Y2O3 (Ia-3, #206), bixbyite-type structure, in shear on (011) along [100], other stresses relaxed | r2SCAN | volumetric strain at a shear strain of 1.4% 0.0 % | volumetric strain at a shear strain of 3.5% 0.0 % | volumetric strain at a shear strain of 7% 0.0 % | volumetric strain at a shear strain of 10.5% 0.0 % | volumetric strain at a shear strain of 14% 0.0 % | volumetric strain at a shear strain of 17.5% -0.1 %